RbCaF3 (Pm-3m)
functional: HSEsol
calculated min. direct gap: 8.693 eV
measured: band gap = 10.8 eV (perovskite, impurity luminescence excitation spectrum)

BaSr$_2$Zr$_3$O$_9$ (P$\bar{3}$m1)
functional: MACE-MPA-0+D3(BJ) (machine-learned potential)
formation energy from the elements: -3.44 eV atom⁻¹

In$_4$GaBN$_6$ (Cm)
functional: DFT (PBEsol)
direction-averaged hole mass m$_h$ (harmonic mean): 0.239 m₀

AlB$_3$N$_3$P (Pmm2), 4.5 GPa
functional: PBE+D3(BJ)
calculated electronic band gap: 1.04 eV